Relaxed structures from a DFT study of Ge on In's site at the In core of the 90° Shockley partial in InP (F-43m)

They can include metastable forms and reference structures, such as a clean host or a free molecule. Learned potentials proposed many of the starting structures, and made any amorphous part.

The defect in the dipole's cell (GeIn287P288, charge +3), relaxed in r2SCAN:
576
Lattice="20.4103 -20.5032 0.021 22.9027 20.5032 -0.0398 0 0 16.707" pbc="T T T"
In 23.608 -16.654 0.016
P 11.416 -10.68 0.022
P 28.302 -7.257 -0.001
In 8.943 -6.392 0.015
In 30.704 -6.43 0.019
P 30.784 -3.866 0.005
P 37.697 -3.927 -0.002
P 8.838 -3.83 0.017
In 3.959 -2.987 0.011
In 1.116 0.428 0.006
P 36.883 2.932 -0.008
P 15.016 2.962 0.009
In 17.398 3.879 -0.002
P 17.425 6.416 0.003
P 24.6 6.422 -0.011
P 31.882 6.353 0.036
In 34.307 7.237 -0.008
In 19.827 7.274 -0.008
In 27.024 7.264 -0.004
P 12.652 9.796 -0.014
P 19.835 9.822 0
P 27.052 9.824 -0.008
In 15.045 10.638 0.03
In 22.234 10.69 -0.012
In 29.471 10.673 0.006
P 22.181 13.246 -0.017
P 29.436 13.238 -0.014
In 17.396 14.031 -0.007
In 24.585 14.1 -0.022
In 19.644 17.495 -0.032
P 3.548 -0.446 0.075
In 8.209 0.422 0.066
In 31.868 3.774 0.109
P 15.009 13.18 0.086
Ge 14.559 0.645 0.209
In 33.188 -3.087 0.286
P 33.936 -0.617 0.9
In 12.038 0.608 1.463
P 36.01 -0.63 1.741
P 12.741 -3.737 1.921
P 15.851 -0.352 1.938
In 12.667 -6.33 2.028
In 15.24 -2.909 2.007
P 30.044 -0.5 2.001
P 22.957 -0.434 2.035
In 25.401 0.448 1.979
In 40.863 0.447 2.044
In 18.281 0.462 2.042
P 11.452 3.041 1.995
In 6.745 3.899 2.041
In 13.809 3.942 2.05
In 9.05 7.299 2.027
P 17.63 -17.509 2.091
In 20.037 -16.646 2.099
P 19.912 -14.091 2.094
P 27.08 -14.062 2.072
In 15.03 -13.277 2.098
In 22.315 -13.239 2.094
P 15.036 -10.694 2.094
P 22.284 -10.682 2.087
P 29.447 -10.671 2.076
In 31.857 -9.891 2.085
In 10.213 -9.782 2.114
In 17.462 -9.834 2.091
In 24.681 -9.818 2.088
P 31.847 -7.359 2.09
P 17.519 -7.26 2.087
P 24.719 -7.264 2.082
P 10.228 -7.19 2.099
In 19.95 -6.418 2.082
In 27.118 -6.417 2.083
P 20.104 -3.854 2.081
P 27.224 -3.86 2.071
P 5.221 -3.824 2.109
In 36.517 -3.141 2.101
In 22.532 -2.975 2.069
In 29.623 -3.041 2.089
In 7.637 -2.935 2.143
In 4.786 0.431 2.141
P 4.393 2.974 2.076
P 18.53 2.999 2.085
P 25.71 2.994 2.058
In 35.547 3.712 2.078
In 28.17 3.823 2.069
In 20.932 3.872 2.075
P 35.508 6.311 2.068
P 21.009 6.42 2.08
P 28.243 6.39 2.079
P 13.857 6.462 2.065
In 30.678 7.231 2.13
In 16.256 7.279 2.089
In 23.415 7.289 2.079
P 16.249 9.814 2.111
P 23.437 9.843 2.079
P 30.704 9.814 2.094
In 18.642 10.67 2.089
In 25.85 10.697 2.079
P 18.589 13.218 2.091
P 25.811 13.258 2.07
In 20.976 14.09 2.074
In 28.225 14.117 2.077
P 20.843 16.644 2.057
In 23.23 17.512 2.051
P 22.865 20.06 2.059
In 34.227 -6.535 2.22
P 33.034 2.88 2.248
P 7.252 -0.391 2.264
P 34.167 -4 2.408
In 32.35 0.412 2.646
P 12.377 -0.438 3.815
In 28.827 0.426 4.036
In 37.091 0.425 3.991
P 13.859 -7.187 4.149
P 16.418 -3.772 4.134
In 11.629 -2.916 4.074
P 26.437 -0.438 4.126
P 39.575 -0.437 4.059
In 21.808 0.443 4.139
In 14.736 0.461 4.101
P 14.957 3.003 4.12
P 36.854 2.968 4.148
P 7.889 3.091 4.144
In 39.293 3.835 4.132
In 10.259 3.957 4.099
P 10.261 6.486 4.106
P 24.446 16.652 4.144
In 19.643 17.527 4.133
P 21.236 -17.519 4.186
In 23.629 -16.658 4.189
P 16.278 -14.107 4.181
P 23.507 -14.105 4.183
In 18.695 -13.246 4.181
In 25.895 -13.244 4.175
P 11.42 -10.686 4.194
P 18.675 -10.682 4.177
P 25.853 -10.696 4.174
In 28.246 -9.864 4.168
In 13.833 -9.781 4.171
In 21.089 -9.833 4.175
P 21.138 -7.271 4.171
P 28.248 -7.326 4.172
In 30.661 -6.592 4.185
In 16.303 -6.361 4.151
In 23.545 -6.405 4.169
In 9.027 -6.261 4.189
P 30.64 -4.071 4.163
P 37.708 -3.902 4.202
P 23.684 -3.847 4.162
P 9.068 -3.645 4.193
In 3.944 -2.992 4.188
In 18.905 -2.986 4.157
In 26.092 -2.985 4.158
P 3.582 -0.443 4.206
P 19.364 -0.449 4.15
In 1.161 0.435 4.166
P 29.356 2.944 4.181
P 22.088 2.991 4.161
In 17.349 3.869 4.157
In 24.514 3.862 4.15
P 31.879 6.347 4.242
P 17.421 6.412 4.176
P 24.615 6.422 4.161
In 34.31 7.226 4.163
In 12.657 7.294 4.15
In 19.822 7.27 4.168
In 27.038 7.28 4.163
P 12.647 9.825 4.165
P 19.834 9.818 4.173
P 27.079 9.848 4.163
In 15.054 10.624 4.206
In 22.232 10.687 4.168
In 29.502 10.723 4.173
P 22.18 13.241 4.162
P 29.508 13.308 4.157
In 17.398 14.048 4.185
In 24.582 14.096 4.157
In 31.853 3.767 4.332
P 15.03 13.157 4.261
In 8.338 0.575 4.396
In 32.926 -3.124 4.487
P 32.248 -0.636 5.126
In 10.875 0.647 5.574
P 30.168 -0.637 5.946
P 36.127 -0.503 6.135
In 40.829 0.434 6.149
P 17.515 -7.233 6.24
P 20.095 -3.845 6.245
In 29.584 -3.132 6.238
In 22.526 -2.976 6.249
P 15.769 -0.458 6.238
In 18.239 0.441 6.239
In 25.344 0.461 6.24
P 11.433 3.069 6.167
In 13.794 3.916 6.164
In 20.907 3.858 6.247
In 28.131 3.853 6.241
P 13.842 6.445 6.235
In 9.065 7.289 6.211
In 23.413 7.276 6.249
P 25.808 13.244 6.243
In 20.978 14.099 6.247
In 28.221 14.099 6.241
P 20.84 16.656 6.225
In 23.228 17.524 6.229
P 22.865 20.074 6.2
P 17.608 -17.517 6.263
In 20.023 -16.657 6.271
P 19.902 -14.099 6.273
P 27.089 -14.064 6.274
In 15.072 -13.228 6.268
In 22.308 -13.248 6.271
P 15.052 -10.657 6.255
P 22.276 -10.689 6.268
P 29.454 -10.676 6.255
In 31.859 -9.878 6.283
In 10.214 -9.784 6.281
In 17.473 -9.805 6.257
In 24.673 -9.828 6.26
P 24.705 -7.275 6.261
P 31.849 -7.342 6.295
P 10.228 -7.19 6.276
In 19.948 -6.408 6.254
In 27.108 -6.448 6.263
In 12.66 -6.324 6.258
P 27.187 -3.896 6.258
P 5.213 -3.847 6.265
P 12.726 -3.722 6.264
In 7.623 -2.952 6.263
In 15.234 -3.002 6.275
In 36.509 -3.05 6.273
P 22.922 -0.433 6.25
In 4.674 0.433 6.328
P 4.399 2.984 6.263
P 18.486 2.987 6.253
P 25.685 3.003 6.251
In 35.642 3.839 6.278
In 6.76 3.896 6.254
P 21.002 6.41 6.255
P 28.23 6.412 6.26
P 35.558 6.4 6.253
In 16.241 7.274 6.258
In 30.664 7.259 6.306
P 16.247 9.81 6.294
P 23.436 9.832 6.254
P 30.699 9.835 6.269
In 18.643 10.661 6.262
In 25.849 10.684 6.251
P 18.598 13.206 6.264
In 34.239 -6.527 6.364
P 7.07 -0.446 6.37
P 33.221 2.936 6.43
P 34.192 -3.986 6.482
In 33.846 0.46 6.819
P 10.862 -0.363 8.088
In 29.121 0.433 8.187
In 37.366 0.401 8.168
In 10.265 3.939 8.247
In 25.893 -13.198 8.346
P 25.876 -10.653 8.347
In 28.278 -9.816 8.342
P 28.306 -7.265 8.349
P 13.887 -7.236 8.325
In 16.326 -6.411 8.348
In 23.543 -6.399 8.348
P 16.469 -3.841 8.346
P 23.685 -3.836 8.342
In 18.926 -2.998 8.342
In 26.097 -2.961 8.338
In 11.298 -2.916 8.288
P 19.333 -0.454 8.345
P 39.756 -0.453 8.282
P 26.623 -0.432 8.256
In 21.759 0.445 8.332
In 15.069 0.68 8.341
P 36.883 2.933 8.345
P 7.942 2.985 8.329
P 22.067 2.989 8.339
P 29.388 2.972 8.308
P 14.92 3.152 8.329
In 17.375 3.913 8.339
In 24.493 3.87 8.336
In 39.297 3.851 8.325
P 24.599 6.423 8.344
P 10.257 6.465 8.303
In 34.306 7.239 8.345
In 12.656 7.266 8.327
In 19.832 7.284 8.344
P 12.655 9.797 8.341
P 27.056 9.83 8.346
In 22.238 10.694 8.341
P 22.185 13.25 8.336
P 29.451 13.253 8.339
In 17.396 14.031 8.347
In 24.59 14.103 8.331
P 24.463 16.66 8.315
In 19.643 17.495 8.321
P 21.23 -17.518 8.359
In 23.622 -16.653 8.365
P 16.281 -14.092 8.361
P 23.515 -14.097 8.357
In 18.697 -13.229 8.361
P 11.414 -10.678 8.375
P 18.667 -10.661 8.355
In 13.838 -9.815 8.35
In 21.086 -9.822 8.354
P 21.13 -7.258 8.35
In 8.961 -6.37 8.367
In 30.708 -6.438 8.374
P 30.786 -3.873 8.359
P 37.697 -3.927 8.351
P 8.88 -3.797 8.368
In 3.969 -2.983 8.361
P 3.559 -0.443 8.427
In 1.123 0.431 8.359
In 8.314 0.432 8.394
P 17.424 6.443 8.351
P 31.881 6.353 8.39
In 27.024 7.268 8.351
P 19.838 9.83 8.353
In 15.047 10.639 8.384
In 29.477 10.684 8.36
P 15.009 13.181 8.439
In 31.868 3.774 8.464
In 33.188 -3.089 8.64
P 33.936 -0.619 9.253
P 36.009 -0.63 10.094
P 12.723 -3.762 10.306
In 25.375 0.446 10.342
In 11.541 0.644 10.278
P 17.633 -17.507 10.442
In 20.04 -16.644 10.448
P 19.913 -14.089 10.444
P 27.085 -14.057 10.423
In 22.318 -13.239 10.444
P 15.035 -10.69 10.445
P 22.285 -10.682 10.437
P 29.451 -10.67 10.43
In 31.864 -9.901 10.448
In 24.684 -9.821 10.438
P 31.85 -7.367 10.447
P 24.72 -7.267 10.432
In 12.657 -6.353 10.389
In 19.94 -6.409 10.442
In 27.12 -6.423 10.432
P 27.225 -3.866 10.421
P 20.085 -3.842 10.447
In 15.221 -2.991 10.405
In 22.519 -2.973 10.429
In 29.624 -3.044 10.441
P 30.048 -0.504 10.352
P 22.92 -0.43 10.413
In 18.211 0.439 10.437
In 40.86 0.448 10.394
P 4.403 2.977 10.427
P 18.479 2.984 10.427
P 25.702 2.99 10.411
P 11.374 3.134 10.404
In 35.548 3.713 10.431
In 28.163 3.82 10.422
In 6.753 3.907 10.395
In 20.897 3.861 10.424
P 35.509 6.312 10.421
P 20.997 6.411 10.434
P 28.238 6.387 10.433
P 13.833 6.459 10.437
In 9.055 7.301 10.386
In 16.241 7.27 10.448
In 23.406 7.283 10.432
P 23.435 9.84 10.432
P 30.699 9.811 10.448
In 18.637 10.666 10.443
In 25.848 10.697 10.432
P 18.587 13.214 10.445
P 25.815 13.259 10.423
In 20.974 14.088 10.427
In 28.229 14.122 10.428
P 20.843 16.642 10.409
In 23.23 17.511 10.401
P 22.861 20.059 10.403
In 15.03 -13.274 10.451
In 10.208 -9.788 10.468
In 17.457 -9.819 10.451
P 10.218 -7.196 10.457
P 17.505 -7.24 10.459
P 5.231 -3.816 10.46
In 36.518 -3.142 10.454
In 7.647 -2.924 10.487
P 15.74 -0.442 10.477
In 4.818 0.436 10.479
In 13.779 3.937 10.474
In 30.674 7.228 10.483
P 16.243 9.807 10.466
In 34.228 -6.537 10.575
P 7.303 -0.371 10.587
P 33.035 2.879 10.601
P 34.169 -4.002 10.762
In 32.352 0.412 10.998
In 37.092 0.425 12.344
P 12.346 -0.508 12.363
P 39.575 -0.438 12.41
In 28.829 0.424 12.383
P 21.235 -17.519 12.534
In 23.63 -16.659 12.54
P 16.278 -14.107 12.532
P 23.508 -14.107 12.533
In 18.696 -13.247 12.531
In 25.895 -13.245 12.529
P 11.419 -10.69 12.547
P 18.675 -10.683 12.528
P 25.854 -10.697 12.525
In 28.246 -9.864 12.521
In 13.834 -9.789 12.527
In 21.09 -9.835 12.526
P 21.139 -7.273 12.521
P 28.249 -7.327 12.523
P 13.858 -7.196 12.509
In 30.662 -6.593 12.537
In 23.546 -6.409 12.519
In 16.295 -6.349 12.542
P 30.642 -4.072 12.515
P 23.684 -3.852 12.51
In 3.941 -2.989 12.537
In 11.585 -2.999 12.469
In 18.883 -2.977 12.527
In 26.093 -2.99 12.507
P 3.58 -0.441 12.529
P 26.439 -0.444 12.472
In 1.159 0.435 12.505
In 21.74 0.441 12.513
P 29.356 2.942 12.531
P 14.942 3.003 12.519
P 22.068 2.985 12.507
P 36.855 2.967 12.5
P 7.862 3.107 12.515
In 39.294 3.835 12.483
In 17.344 3.867 12.523
In 24.5 3.856 12.499
In 10.214 4.006 12.539
P 17.411 6.408 12.533
P 24.607 6.416 12.514
P 10.249 6.522 12.489
In 34.31 7.223 12.516
In 12.661 7.278 12.543
In 19.814 7.266 12.522
In 27.031 7.274 12.516
P 12.65 9.812 12.534
P 19.83 9.813 12.527
P 27.073 9.842 12.516
In 22.228 10.684 12.521
In 29.495 10.715 12.528
P 22.178 13.238 12.515
P 29.497 13.299 12.513
In 17.398 14.045 12.539
In 24.58 14.095 12.509
P 24.444 16.65 12.494
In 19.643 17.526 12.485
In 9.013 -6.279 12.551
P 37.708 -3.905 12.555
P 16.393 -3.752 12.561
P 9.034 -3.663 12.558
P 19.264 -0.43 12.572
In 14.681 0.481 12.637
P 31.878 6.344 12.594
In 15.054 10.619 12.565
P 15.03 13.153 12.617
In 31.853 3.765 12.683
In 32.927 -3.125 12.84
In 8.341 0.596 12.751
P 32.251 -0.636 13.477
In 10.812 0.6 14.06
P 30.171 -0.636 14.296
P 36.129 -0.504 14.489
In 40.831 0.432 14.499
P 11.422 3.038 14.545
P 22.869 20.074 14.546
P 17.606 -17.519 14.615
In 20.021 -16.661 14.62
P 19.902 -14.103 14.622
P 27.078 -14.061 14.635
In 22.308 -13.252 14.622
In 15.073 -13.234 14.622
P 15.054 -10.664 14.61
P 22.277 -10.693 14.617
P 29.447 -10.662 14.617
In 31.855 -9.873 14.64
In 10.212 -9.793 14.635
In 17.476 -9.815 14.612
In 24.674 -9.831 14.612
P 24.708 -7.278 14.611
P 31.848 -7.338 14.649
P 10.223 -7.2 14.634
P 17.525 -7.245 14.601
In 19.955 -6.412 14.606
In 27.109 -6.449 14.614
In 12.662 -6.347 14.623
P 5.195 -3.853 14.619
P 20.101 -3.851 14.593
P 27.19 -3.897 14.608
P 12.721 -3.751 14.641
In 29.585 -3.13 14.588
In 36.51 -3.05 14.627
In 22.53 -2.981 14.599
In 7.595 -2.941 14.629
P 22.927 -0.439 14.584
In 25.347 0.459 14.58
P 4.378 2.98 14.621
P 18.494 2.984 14.606
P 25.683 3.001 14.596
In 13.806 3.843 14.625
In 28.129 3.85 14.591
In 35.642 3.837 14.631
In 6.736 3.898 14.63
In 20.911 3.854 14.6
P 13.847 6.388 14.619
P 20.998 6.406 14.608
P 28.228 6.409 14.611
P 35.558 6.398 14.606
In 9.048 7.306 14.591
In 16.234 7.255 14.627
In 23.408 7.272 14.603
P 23.431 9.828 14.607
P 30.696 9.828 14.623
In 18.638 10.653 14.618
In 25.844 10.679 14.605
P 18.596 13.2 14.618
P 25.8 13.239 14.596
In 20.975 14.096 14.6
In 28.212 14.094 14.596
P 20.839 16.653 14.578
In 23.226 17.522 14.58
In 34.239 -6.526 14.718
In 15.198 -2.908 14.694
P 7.025 -0.437 14.698
In 4.641 0.426 14.666
In 18.104 0.457 14.689
In 30.662 7.254 14.658
P 16.243 9.794 14.651
P 34.193 -3.985 14.836
P 33.221 2.935 14.782
P 15.582 -0.316 14.913
In 33.848 0.46 15.172
P 10.615 -0.461 16.404
In 29.128 0.433 16.536
In 37.37 0.4 16.523
In 11.248 -2.956 16.622
P 39.761 -0.452 16.636
P 26.633 -0.432 16.596
In 10.276 3.921 16.634
P 21.218 -17.522 16.714
P 16.282 -14.096 16.716
P 23.507 -14.097 16.714
In 18.699 -13.239 16.713
In 25.884 -13.197 16.708
P 18.673 -10.674 16.706
P 25.871 -10.651 16.704
In 13.842 -9.823 16.706
In 21.089 -9.829 16.705
In 28.27 -9.806 16.702
P 21.138 -7.265 16.699
P 13.895 -7.246 16.684
In 16.33 -6.409 16.698
In 23.549 -6.402 16.699
P 16.483 -3.841 16.692
P 23.694 -3.84 16.689
In 18.938 -3 16.692
In 26.103 -2.96 16.688
P 19.377 -0.463 16.674
In 21.785 0.446 16.666
P 7.936 2.986 16.689
P 22.081 2.991 16.689
P 29.389 2.973 16.659
In 39.297 3.848 16.679
In 24.503 3.87 16.687
P 10.253 6.455 16.659
In 12.65 7.266 16.683
P 24.454 16.657 16.669
